Computed values

Crystal, Symmetry, Method, Calculated band gap [eV]
Cd₂GeS₄, "I4̄2m, #121", HSE, 3.11
Sc₆Sb₅Te, "C2/m, #12", r2SCAN+rVV10, 0.00
AlZnPS, "R3m, #160", HSE, 3.00
gamma-Ca2SiO4, Pnma, r²SCAN, 4.81
Bi₃Ba₅O, "Fmmm, #69", HSE, 0.42
Ag2HgSnTe2S2, C2, HSE, 0.58
Ca4CdS5, R3m, HSE, 3.04
Be₃ZnO₄, "I4̄2m, #121", DD-r2SCANH with spin-orbit coupling, 8.08
silver tetrathiotungstate, "I4̄2m, #121", vdW-DF-cx, 1.24
barium zinc fluoride, "Cmc2₁, #36", HSE, 7.16
kravtsovite (Ag₂PdS), -, HSE, 0.00
Sc₂GeTe₄, "C2/m, #12", r2SCANh, 0.89
baryte (barium sulphate), -, HSE, 8.25
Ag2HgSiSeS3, Cm, HSE, 1.35
Ga₂GeSe, "I4̄2d, #122", HSE, 1.20
Al₆Fe₅, "Immm, #71", r²SCAN, 0.00